DFT results

* AlN, Pt$_{Al}$ center, charge -1, spin 1, about Cs symmetry, nucleus: N with 4 Al at 1.90 to 1.91 Å, 3.05 Å from the atom with the most spin: HSE06 a$_{iso}$(¹⁴N) 6.50 MHz, nitrogen-14 anisotropic hyperfine parameter (A∥ − a)/2 1.03 MHz, ∫(ρ↑ − ρ↓) dV over the atom's Voronoi cell 0.044 electrons, PAW-sphere s spin population of the atom 0.005 electrons, net p-electron spin within the atom's projector augmented-wave sphere 0.026 electrons